Calculated properties

Within GGA-PBE, ZrTiC2(11-20) [R-3m] (4.8 Å thick film) is found to have a specific surface energy of 3.31 J/m².

Sb at the Si position in α-cristobalite SiO2 (1/8 substitution) was studied in PBEsol+D3 (remark: doubtful: it includes the strain energy of another functional's geometry), where its energy of substitution equals 5.91 eV.

NiSeS [P2_1/c] was studied in PET-OMat-S (machine-learned potential), where its lowest ω_opt(Γ) (< 0 if imaginary) equals 84.93 1/cm.

Within PET-OMat-S (machine-learned potential), Co6MoSi6 [P6/mmm] is found to have a volume of 11.7 Å³/atom.